Computed values

PBE run on Ni2PCl in P-4m2, +1.6% biaxial strain in the (110) plane finished: a-axis length = 3.092 Å, c-axis length = 6.694 Å, crystal density = 4.774 g cm⁻³, ⟨d_NN⟩ = 2.224 Å, minimum first-shell coordination distance d_min of P = 2.167 Å, distance from P to its farthest first-shell neighbor = 2.167 Å